r2SCAN meta-GGA gives Li<sub>2</sub>Cu<sub>4</sub>S<sub>3</sub> in C2/m, #12 a calculated VBM–CBM gap of 0.31 eV. r2SCAN meta-GGA gives Dy<sub>5</sub>B<sub>2</sub>C<sub>5</sub> in P4/ncc, #130 a mean Bader charge on dysprosium atoms of 1.73 e, a mean Bader charge on boron atoms of 1.52 e and a mean Bader charge on carbon atoms of -2.33 e.